Computed values

compound & symmetry & theory & calculated absorption onset relative to the band gap [eV] & E_onset (direct absorption, α = 10/μm) [eV] & α at 589 nm (direct transitions only) [per μm] & ideal solar conversion efficiency of a 0.5 micron thick PV cell without phonon-assisted absorption [%] \\
\hline
NaBa2AcTe4 & P2/m, monoclinic & r2SCAN+rVV10 shifted to the HSE06 gap & 0.74 & 2.75 & 0.11 & 9.9 \\
InBr & Cmcm & r2SCAN+rVV10 shifted to the HSE06 gap & 0.50 & 2.64 & 4.5 & 18.2 \\
CoV3(PO4)6 & P1 & r2SCAN+U shifted to the HSE06 gap & 0.02 & 2.69 & 0.00 & 11.3 \\
InSnTe3 & P-31m, trigonal & r2SCAN+rVV10 shifted to the HSE06 gap & 0.58 & 1.61 & 37 & 14.3 \\